{"compound": "1L SnSe2/TiS2 interface", "method": "r2SCAN+rVV10", "rigid work of separation [J/m²]": 0.245, "interfacial spacing [Å]": 3.31, "contact work function [eV]": 6.00, "ΔE_vac on adding the sheet [eV]": -0.209}